{"formula": "Mg4Ir2GeSi", "sg": "#187", "xc": "MS0", "density of states within about 0.2 eV of the Fermi level [states/eV per atom]": 0.257}